Calculated properties

We ran PBE on CoNiCu (I4mm) and found that its speed of sound (longitudinal, polycrystalline) is 5.597 km s⁻¹, its transverse elastic wave velocity in the polycrystal is 2.968 km s⁻¹ and its Debye temperature derived from elastic moduli is 440.7 K.
We ran SevenNet-l3i5 (machine-learned potential) on fluorite-type AuGa2 and found that its speed of sound (longitudinal, polycrystalline) is 2.830 km s⁻¹, its transverse elastic wave velocity in the polycrystal is 0.659 km s⁻¹ and its Debye temperature derived from elastic moduli is 82.51 K. Measurements on it find a Debye temperature of 140 K (from 197Au recoil-free fraction, Mössbauer recoil-free fraction).
When In2GaAl3P6 (P31m) is calculated with GFN1-xTB (tight binding), the speed of sound (longitudinal, polycrystalline) is 5.743 km s⁻¹, the transverse elastic wave velocity in the polycrystal is 3.043 km s⁻¹ and the Debye temperature derived from elastic moduli is 355.8 K.
When Ca8Bi4SO (Cmmm) is calculated with PBEsol+D3(BJ), the speed of sound (longitudinal, polycrystalline) is 4.209 km s⁻¹, the transverse elastic wave velocity in the polycrystal is 2.466 km s⁻¹ and the Debye temperature derived from elastic moduli is 271.5 K.